## MgMoO6Te, Ta-on-Mo substitution in a sheet, 1 of 4 replaced
HSEsol results
ionization energy: 8.59 eV